[DFT (r2SCAN)] monoclinic Sc₂MnGeSi [#12]: plasma frequency ωp = 1.27 eV, vF,rms = 1.68 ×10⁵ m/s, product of resistivity and mean free path = 58.5 ×10⁻¹⁶ Ω m², smallest principal plasma frequency = 1.12 eV, plasma frequency along the direction where it is highest = 1.50 eV, resistivity × MFP along the best axis = 41.7 ×10⁻¹⁶ Ω m²
[DFT (r2SCAN)] orthorhombic Li₂NbO₃ [#71]: plasma frequency ωp = 3.83 eV, vF,rms = 4.77 ×10⁵ m/s, product of resistivity and mean free path = 16.9 ×10⁻¹⁶ Ω m², smallest principal plasma frequency = 1.00 eV, plasma frequency along the direction where it is highest = 5.47 eV, resistivity × MFP along the best axis = 9.37 ×10⁻¹⁶ Ω m²
[DFT (r2SCAN)] tetragonal Sc₅SiS₄ [#87]: plasma frequency ωp = 4.67 eV, vF,rms = 6.14 ×10⁵ m/s, product of resistivity and mean free path = 14.8 ×10⁻¹⁶ Ω m², smallest principal plasma frequency = 4.40 eV, plasma frequency along the direction where it is highest = 5.17 eV, resistivity × MFP along the best axis = 12.1 ×10⁻¹⁶ Ω m²
[DFT (r2SCAN)] Hf3Ti2Al4 [C2/m]: plasma frequency ωp = 2.18 eV, vF,rms = 2.34 ×10⁵ m/s, product of resistivity and mean free path = 25.9 ×10⁻¹⁶ Ω m², smallest principal plasma frequency = 1.73 eV, plasma frequency along the direction where it is highest = 2.50 eV, resistivity × MFP along the best axis = 20.1 ×10⁻¹⁶ Ω m²
[DFT (r2SCAN)] FeNi6Cu [P4/mmm]: plasma frequency ωp = 6.12 eV, vF,rms = 4.58 ×10⁵ m/s, product of resistivity and mean free path = 8.12 ×10⁻¹⁶ Ω m², smallest principal plasma frequency = 6.09 eV, plasma frequency along the direction where it is highest = 6.13 eV, resistivity × MFP along the best axis = 7.83 ×10⁻¹⁶ Ω m²
[DFT (r2SCAN)] monoclinic Sc₆InAs₂Se₃ [#12]: plasma frequency ωp = 3.05 eV, vF,rms = 4.77 ×10⁵ m/s, product of resistivity and mean free path = 26.1 ×10⁻¹⁶ Ω m², smallest principal plasma frequency = 2.83 eV, plasma frequency along the direction where it is highest = 3.20 eV, resistivity × MFP along the best axis = 23.8 ×10⁻¹⁶ Ω m²
[DFT (r2SCAN)] monoclinic Ni₂Pd₅ [#15]: plasma frequency ωp = 4.14 eV, vF,rms = 3.30 ×10⁵ m/s, product of resistivity and mean free path = 13.3 ×10⁻¹⁶ Ω m², smallest principal plasma frequency = 4.00 eV, plasma frequency along the direction where it is highest = 4.27 eV, resistivity × MFP along the best axis = 12.1 ×10⁻¹⁶ Ω m²
[DFT (r2SCAN)] Mg6PdIn5 [Cmmm]: plasma frequency ωp = 6.89 eV, vF,rms = 10.4 ×10⁵ m/s, product of resistivity and mean free path = 11.7 ×10⁻¹⁶ Ω m², smallest principal plasma frequency = 6.30 eV, plasma frequency along the direction where it is highest = 7.48 eV, resistivity × MFP along the best axis = 10.4 ×10⁻¹⁶ Ω m²
[r2SCAN+rVV10] monoclinic Tl₃Mn₂ZrSe₆ [#12]: plasma frequency ωp = 1.80 eV, vF,rms = 3.20 ×10⁵ m/s, product of resistivity and mean free path = 53.9 ×10⁻¹⁶ Ω m², smallest principal plasma frequency = 1.41 eV, plasma frequency along the direction where it is highest = 2.21 eV, resistivity × MFP along the best axis = 40.0 ×10⁻¹⁶ Ω m²
[DFT (r2SCAN)] Zr2Zn3Ga3 [Pmmm]: plasma frequency ωp = 5.20 eV, vF,rms = 8.38 ×10⁵ m/s, product of resistivity and mean free path = 16.2 ×10⁻¹⁶ Ω m², smallest principal plasma frequency = 4.75 eV, plasma frequency along the direction where it is highest = 5.42 eV, resistivity × MFP along the best axis = 14.4 ×10⁻¹⁶ Ω m²
[DFT (r2SCAN)] LaScZnAl [F-43m]: plasma frequency ωp = 3.31 eV, vF,rms = 3.80 ×10⁵ m/s, product of resistivity and mean free path = 18.5 ×10⁻¹⁶ Ω m²
[DFT (r2SCAN)] tetragonal Zr₂Rh₄Pd₂B [#139]: plasma frequency ωp = 3.12 eV, vF,rms = 3.21 ×10⁵ m/s, product of resistivity and mean free path = 19.4 ×10⁻¹⁶ Ω m², smallest principal plasma frequency = 2.89 eV, plasma frequency along the direction where it is highest = 3.23 eV, resistivity × MFP along the best axis = 17.1 ×10⁻¹⁶ Ω m²
[DFT (r2SCAN)] GdGa [Cmcm]: plasma frequency ωp = 3.39 eV, vF,rms = 4.08 ×10⁵ m/s, product of resistivity and mean free path = 18.4 ×10⁻¹⁶ Ω m², smallest principal plasma frequency = 2.73 eV, plasma frequency along the direction where it is highest = 3.93 eV, resistivity × MFP along the best axis = 14.5 ×10⁻¹⁶ Ω m²
[DFT (r2SCAN)] tetragonal Sc₂HfIr₉ [#123]: plasma frequency ωp = 5.72 eV, vF,rms = 4.19 ×10⁵ m/s, product of resistivity and mean free path = 7.22 ×10⁻¹⁶ Ω m², smallest principal plasma frequency = 5.47 eV, plasma frequency along the direction where it is highest = 5.84 eV, resistivity × MFP along the best axis = 6.91 ×10⁻¹⁶ Ω m²
[DFT (r2SCAN)] TiNb2Rh [P4mm]: plasma frequency ωp = 4.70 eV, vF,rms = 4.61 ×10⁵ m/s, product of resistivity and mean free path = 11.6 ×10⁻¹⁶ Ω m², smallest principal plasma frequency = 3.80 eV, plasma frequency along the direction where it is highest = 5.09 eV, resistivity × MFP along the best axis = 10.1 ×10⁻¹⁶ Ω m²
[DFT (r2SCAN)] gold: plasma frequency ωp = 9.15 eV, vF,rms = 14.5 ×10⁵ m/s, product of resistivity and mean free path = 8.51 ×10⁻¹⁶ Ω m² [observed: plasma energy = 9 eV (Drude, interband term separate)]
[DFT (r2SCAN)] orthorhombic Ta₄MoFe₃ [#47]: plasma frequency ωp = 3.26 eV, vF,rms = 3.02 ×10⁵ m/s, product of resistivity and mean free path = 15.4 ×10⁻¹⁶ Ω m², smallest principal plasma frequency = 3.14 eV, plasma frequency along the direction where it is highest = 3.35 eV, resistivity × MFP along the best axis = 14.4 ×10⁻¹⁶ Ω m²
[DFT (r2SCAN)] cubic CoInSb [#216]: plasma frequency ωp = 3.59 eV, vF,rms = 4.10 ×10⁵ m/s, product of resistivity and mean free path = 16.4 ×10⁻¹⁶ Ω m²
[r2SCAN+rVV10] rhombohedral Ti₃IrS₈ [#166]: plasma frequency ωp = 2.50 eV, vF,rms = 3.13 ×10⁵ m/s, product of resistivity and mean free path = 25.7 ×10⁻¹⁶ Ω m², smallest principal plasma frequency = 0.34 eV, plasma frequency along the direction where it is highest = 3.06 eV, resistivity × MFP along the best axis = 17.3 ×10⁻¹⁶ Ω m²
[DFT (r2SCAN)] Mg6Pt [Cmcm]: plasma frequency ωp = 5.39 eV, vF,rms = 8.10 ×10⁵ m/s, product of resistivity and mean free path = 14.7 ×10⁻¹⁶ Ω m², smallest principal plasma frequency = 4.54 eV, plasma frequency along the direction where it is highest = 5.97 eV, resistivity × MFP along the best axis = 12.8 ×10⁻¹⁶ Ω m²
[DFT (r2SCAN)] Co5Pt [P4/mmm]: plasma frequency ωp = 6.77 eV, vF,rms = 5.15 ×10⁵ m/s, product of resistivity and mean free path = 7.21 ×10⁻¹⁶ Ω m², smallest principal plasma frequency = 6.11 eV, plasma frequency along the direction where it is highest = 7.07 eV, resistivity × MFP along the best axis = 6.06 ×10⁻¹⁶ Ω m²
[DFT (r2SCAN)] orthorhombic LaSc₃ [#44]: plasma frequency ωp = 2.16 eV, vF,rms = 1.80 ×10⁵ m/s, product of resistivity and mean free path = 20.7 ×10⁻¹⁶ Ω m², smallest principal plasma frequency = 1.82 eV, plasma frequency along the direction where it is highest = 2.45 eV, resistivity × MFP along the best axis = 16.8 ×10⁻¹⁶ Ω m²
[DFT (r2SCAN)] tetragonal Y₂Cu₄Ga₃Al [#115]: plasma frequency ωp = 5.89 eV, vF,rms = 7.17 ×10⁵ m/s, product of resistivity and mean free path = 10.7 ×10⁻¹⁶ Ω m², smallest principal plasma frequency = 5.72 eV, plasma frequency along the direction where it is highest = 5.97 eV, resistivity × MFP along the best axis = 9.93 ×10⁻¹⁶ Ω m²
[DFT (r2SCAN)] Mg2Rh5ZnB2 [P4/mbm]: plasma frequency ωp = 4.76 eV, vF,rms = 6.07 ×10⁵ m/s, product of resistivity and mean free path = 13.6 ×10⁻¹⁶ Ω m², smallest principal plasma frequency = 3.33 eV, plasma frequency along the direction where it is highest = 6.76 eV, resistivity × MFP along the best axis = 6.97 ×10⁻¹⁶ Ω m²